crystal	space group	system	method	remark	result
Ba2SrSeO6	Fm-3m	-	DFT-r2SCAN	-	theoretical density 6.07 g cm⁻³; energy above the lowest-energy combination of other phases -46 meV/atom; crystal binding energy relative to isolated atoms 4.86 eV per atom
calcium pyrovanadate	No. 12	-	DFT-r2SCAN	-	bulk modulus 79 GPa
BaCaGe	No. 62	-	DFT-HSE06	-	computed smallest valence-to-conduction band separation at the same k-point 0.67 eV; computed band gap with SOC 0.66 eV
Bi12CoIn3O28	C2	(30-1) surface, no spin	DFT-r2SCAN	-	ionization potential (IP) 5.91 eV
Ag7CuCd4Si4S16	I-4	-	r2SCANh	-	magnetic moment 0.00 μB per atom
BiMg$_{16}$P$_{31}$Sn$_{16}$	No. 5	-	r2SCANh	-	magnetic moment 0.00 μB per atom
BiSb3Te6	R3m	-	r2SCAN+rVV10	-	theoretical density 6.63 g cm⁻³; energy above the lowest-energy combination of other phases 1 meV/atom; crystal binding energy relative to isolated atoms 2.74 eV per atom
Ta2Nb3C4	C2/m	dilute Tc solute	DFT-r2SCAN	-	enthalpy of solution of Tc substituting for Ta 0.83 eV; Ta-site substitutional solution enthalpy of Tc at solute saturation 1.32 eV; Tc_Ta defect relaxation volume ΔV$_{rel}$ -2.1 Å^3
antiperovskite InNSc$_3$	-	-	r2SCAN+rVV10	-	bulk modulus 116 GPa
As$_3$PSi$_2$Zn$_2$	No. 5	-	DFT-HSE06	-	computed energy gap 1.76 eV
LuAl3C3	P63/mmc	-	r2SCANh	-	computed energy gap 0.77 eV
(11$\bar{2}$0)-oriented Co$_4$Ga$_3$Ge surface	No. 166	-	PET-MAD, on structures that it relaxed and DFT didn't	on (11−20), next to Co	activation energy for dissociative chemisorption of CH$_4$(g) (ML potential energies and geometries) 1.02 eV; MLIP activation barrier E$_a$ for dissociation of adsorbed CH$_4$ at MLIP-optimized geometries 1.14 eV; energy of the CH$_4$ dissociation transition state, optimised and evaluated with a machine-learned interatomic potential 1.02 eV; MLIP energy of adjacent coadsorbed CH$_4$ fragments (MLIP-relaxed structures) 0.66 eV
(11$\bar{1}$)-oriented BiLaO$_4$ surface	No. 14	-	r2SCAN+rVV10	-	surface energy 0.97 J/m²
Ba$_2$CuO$_4$Sc	No. 123	-	DFT-r2SCAN	-	electronic dielectric permittivity ε$_{el}$ (r2SCAN meta-GGA) 4.45
lutetium oxysulfide	No. 164	-	r2SCAN+rVV10	-	average volume per atom 15.2 Å³/atom
Al$_4$C$_4$Ge	No. 186	elements: metals	DFT-r2SCAN	-	formation energy E$_f$ of the most favorable swap defect between two different elements 0.19 eV
(331)-oriented NbRhSn half-Heusler surface	-	-	r2SCAN+rVV10	may be polar	surface energy 2.44 J/m²
LuAg4	I4/m	dilute Cu solute	DFT-r2SCAN	-	dissolution energy of copper 0.31 eV; enthalpy of solution of Cu at saturation 0.44 eV; lattice volume change per dissolved copper atom -5.1 Å^3; solution enthalpy difference (at saturation minus from the element) 0.13 eV
K2ZnGeO4	Pca21	-	DFT-r2SCAN	-	formation energy -1.88 eV per atom
CaAl2Sb2O7	R32	-	HSEsol	-	computed smallest valence-to-conduction band separation at the same k-point 4.60 eV; theoretical density 4.20 g cm⁻³; energy above the lowest-energy combination of other phases 82 meV/atom
As$_{16}$CMg$_8$Sn$_7$	No. 82	-	HSEsol	-	theoretical density 4.52 g cm⁻³; energy above the lowest-energy combination of other phases 112 meV/atom
rhombohedral Dy1 Nd1 Te2	R3m	-	r2SCAN+rVV10	-	rigidity modulus 35 GPa; elastic modulus (E) 90 GPa
(110)-oriented BaN$_8$Si$_6$ surface	No. 44	atoms: as cut	DFT-r2SCAN	-	IE (semilocal DFT) 3.36 eV; electron affinity (semilocal DFT) -0.42 eV
pyrophanite (manganese titanate)	-	-	r2SCAN+U	-	OH adsorption free energy 0.87 eV; OER overpotential 0.53 V; Gibbs free energy change for converting adsorbed OH to adsorbed O 1.76 eV; absolute deviation of ΔG_O − ΔG_OH from 1.6 eV 0.16 eV